First-principles data

Crystal & Space group & System & Functional & E$_{vac}$ − E$_F$ [eV] \\
\hline
HgSe(001) slab & Pmmn & 19.2 Å film & PBEsol & 4.67 \\